DFT results

crystal  space group  system  functional  remark  result  measured
Ba8AgN2  C2/m  (110) surface, ending in Ba over Ba and N  r2SCAN+rVV10  -  work function 2.38 eV  -
Ge₂S₃  #62  sulfur-site phosphorus, Wyckoff 4c, x = 0.03, y = 0.25, z = 0.4  DFT-HSE06  -  transition level (-/+) above Ev 0.24 eV; transition level (-/+) below Ec 0.75 eV  -
tantalum boride (TaB)  #63  (1 1 0) surface plane, B-terminated, with B beneath  DFT-r2SCAN  -  work function 5.40 eV  TaB (Cmcm): work function = 2.9 eV
Mg3N2  Ia-3  Mg vacancy  DFT-HSE06  further charges may be stable  double acceptor level (2-/-) above Ev 1.47 eV; double acceptor level (2-/-) below Ec 1.29 eV  -
ordered Hf₀.₇₅Ti₀.₂₅O₂ (1 0 2̄)  #2  terminated by 5 O, with Hf₂O beneath, from the bulk band edges  DFT-r2SCAN  -  E_vac − E_CBM 3.16 eV  -
h-BN  -  -  r2SCAN+rVV10  -  convex hull distance ΔE_hull 0.0 meV per atom; E_coh per atom 6.96 eV per atom; volumetric mass density 2.33 g/cm^3  cohesive energy = 6.6 eV per atom (hexagonal), density = 2.25 g/cm³ (layered, graphite-like)
zincblende Si₀.₅Ge₀.₅  -  complex of silicon-site antimony and germanium-site phosphorus, compositionally ordered alloy  DFT-r2SCAN  P_Ge–Sb_Si(+2) can rearrange into a lower defect  double donor level (+/2+) above Ev 0.31 eV  -
silver indium sulfide (AgInS₂)  #166  native sulfur interstitial, under the most favorable growth conditions for the defect  r2SCAN with HSE06 band edges  further charges may be stable  defect formation energy with EF halfway between the VBM and CBM 0.82 eV  -